First-principles data

crystal, case, method, remark, quadrupole interaction constant C_Q of the ⁷¹Ga nucleus [MHz]
amorphous InGaZnO4 with a low mass density of 5.53 g cm⁻³, "Ga atom (bonded to 4 O; 3.47 Å from the defect) at interstitial H (charge -1; as H on metal; nearest metals Ga at 1.7 Å, Ga at 2.0 Å, Zn at 2.9 Å, Ga at 2.9 Å and Ga at 3.4 Å)", LAK on r2SCAN geometries, such values missed their lab check; a learned potential made the glass; usually not the lowest form at this charge; includes a lasting rearrangement of the glass, 8.6